Computed values

A Si atom (in SiH; bonded to H, and to 2 Ru of the surface) of reacted SiH2I2 (split into SiH (on Ru), H (on Ru), I (on Ru) and I (on Al and Ru)) on clean RuAl(110) surface (adsorbate coverage of 1.00 per nm²) was studied in r2SCAN ΔSCF on r2SCAN+rVV10 geometries (remark: its lab check passed, but had no case like this; other products may be lower), where its Si 2p3/2 XPS peak position on a Fermi-referenced binding-energy scale calibrated with one measured line equals 99.27 eV.

thermal ALD of Mo on Mo(110) from MoBr4, then chd (doses: 10 Pa for 2 s then 100 Pa for 10 s, with 5 s purges, chd: 1,3-cyclohexadiene) was studied in a mean-field microkinetic model on r2SCAN+rVV10//rev-vdW-DF2 (worse than guessing on published processes) (remark: this model missed its lab check; no growth of Mo, with solid MoBr2 favoured; that may be false, as this functional puts deposition too far uphill), where its net growth per cycle (GPC) of Mo at 100 °C equals 0.00 atoms/nm².

Within PBEsol ΔSCF on HSE06 geometries, a Si atom (bonded to 1 H at 1.70 Å and 4 Si at 2.34 to 2.51 Å; bonded to the added H; 9.1 Å into the Si from the interface) at interstitial H (charge -1; 8.1 Å into the Si from the interface) in a stack of Si3N4/Si(001) stack (remark: atoms' shifts narrowly missed their lab check; one small model of the interface; the frozen core made Si's shifts 12% too large in test molecules) is found to have a Si 2p binding energy minus its mean over interior atoms of the silicon without the defect of -0.40 eV, a ΔE_init(Si 2p) relative to the mean binding energy inside the defect-free Si of -0.41 eV and a Si 2p final-state shift, referenced to the mean peak position in the interior of the pristine Si of 0.01 eV.

a two-atom system of uncharged Rh and Lu in free space (lowest state identified, atoms colliding head-on, vs. initial relative kinetic energy) was studied in scalar-relativistic MP2 (remark: not checked against measurements; less sure, as one determinant describes the pair poorly; far from CCSD(T), as second order isn't enough), where its classical turning point at 1 eV equals 1.640 Å, its classical turning point at 3 eV equals 1.602 Å and its classical turning point at 10 eV equals 1.504 Å.